DFT results

## HfZrCN (space group P3m1), Na substituting for Hf, 1 in 9
SevenNet-0 (machine-learned potential) results
substitution energy: 3.87 eV